Calculated properties

intermetallic YMgIr₂Zn₂ (Imm2) by r²SCAN => density 10.37 g/cm³, energy above competing phases 4 meV/atom, cohesive energy 4.43 eV/atom, states at Fermi level 0.50 per eV per atom
Cu₂Mn₄BaKAs₅ (I4mm) by r²SCAN => density 5.32 g/cm³, energy above competing phases 81 meV/atom, cohesive energy 3.47 eV/atom, states at Fermi level 0.38 per eV per atom
strontium titanium hydride (SrTi₂H₆) (P-1) by r²SCAN => density 3.11 g/cm³, energy above competing phases 161 meV/atom, cohesive energy 3.22 eV/atom, states at Fermi level 0.15 per eV per atom
manganese aluminum germanide (Mn₂AlGe₂) (P4/nmm) by r²SCAN => density 6.01 g/cm³, energy above competing phases 91 meV/atom, cohesive energy 3.66 eV/atom, states at Fermi level 0.55 per eV per atom
ZnNi3S4 (Pca21) by r2SCAN+rVV10 => density 4.84 g/cm³, energy above competing phases 68 meV/atom, cohesive energy 4.14 eV/atom, states at Fermi level 0.28 per eV per atom
CuAg (Pm-3m) by r²SCAN => density 9.90 g/cm³, cohesive energy 3.25 eV/atom, states at Fermi level 0.282 per eV per atom; vs measured: CuAg (amorphous): density = 9.75 g/cm³ (metallic glass)
intermetallic AgBi₃ (P-1) by r2SCAN+rVV10 => density 9.99 g/cm³, energy above competing phases 31 meV/atom, cohesive energy 2.67 eV/atom, states at Fermi level 0.18 per eV per atom
Ga2HfO3 (Cmcm) by r²SCAN => density 5.35 g/cm³, energy above competing phases 449 meV/atom, cohesive energy 5.47 eV/atom
monoclinic MoY₂O₆, spin polarization neglected by r²SCAN => density 5.35 g/cm³, cohesive energy 6.64 eV/atom
intermetallic CoRhPt (I4mm) by r²SCAN => density 14.56 g/cm³, cohesive energy 5.35 eV/atom, states at Fermi level 0.638 per eV per atom
calcium iron rhodium oxide (Ca₂FeRhO₆) (P2₁/c) by r2SCAN+U => density 4.95 g/cm³, energy above competing phases 6 meV/atom
beryllium mercury zinc phosphide (Be₄HgZnP₄) (P-4m2) by r²SCAN => density 4.45 g/cm³, energy above competing phases 94 meV/atom, cohesive energy 3.27 eV/atom
calcium palladium arsenide (Ca₂PdAs) (Cmcm) by r²SCAN => density 4.10 g/cm³, energy above competing phases 252 meV/atom, cohesive energy 3.66 eV/atom, states at Fermi level 0.46 per eV per atom
SnGe2Sb (R-3m) by r2SCAN+rVV10 => density 5.62 g/cm³, energy above competing phases 68 meV/atom, cohesive energy 3.54 eV/atom, states at Fermi level 0.04 per eV per atom
Cu6ThO8 (Fm-3m) by r²SCAN => density 5.92 g/cm³, energy above competing phases 117 meV/atom, cohesive energy 4.81 eV/atom
barium cobalt indium oxide (BaCoInO₄) (I4/mcm) by r2SCAN+U => density 5.05 g/cm³, energy above competing phases 192 meV/atom
Zr2TiO6 (P-31m) by r²SCAN => density 5.14 g/cm³, energy above competing phases 241 meV/atom, cohesive energy 7.04 eV/atom
SnMoSe5 (P1) by r2SCAN+rVV10 => density 5.57 g/cm³, energy above competing phases 37 meV/atom, cohesive energy 3.76 eV/atom, states at Fermi level 0.02 per eV per atom
Ti2Au5As2 (Cm) by r2SCAN+rVV10 => density 12.92 g/cm³, energy above competing phases 50 meV/atom, cohesive energy 4.32 eV/atom, states at Fermi level 0.44 per eV per atom
Cs₄SiBr₃ (P-42m) by r²SCAN => density 3.51 g/cm³, energy above competing phases 72 meV/atom, cohesive energy 2.91 eV/atom
nickel rhodium antimonide (NiRh₂Sb₃) (P6₃/mmc) by r2SCAN+rVV10 => density 9.53 g/cm³, energy above competing phases 12 meV/atom, cohesive energy 4.59 eV/atom, states at Fermi level 0.47 per eV per atom
indium tantalum oxide (In₂TaO₅) (P-1) by r²SCAN => density 7.58 g/cm³, energy above competing phases 41 meV/atom, cohesive energy 5.69 eV/atom
lanthanum bismuth oxide (La₃BiO₆) (Cmc2₁) by r²SCAN => density 6.97 g/cm³, energy above competing phases 39 meV/atom, cohesive energy 6.17 eV/atom
Ti2NiPd (Pmm2) by r²SCAN => density 7.49 g/cm³, energy above competing phases 70 meV/atom, cohesive energy 4.94 eV/atom, states at Fermi level 0.93 per eV per atom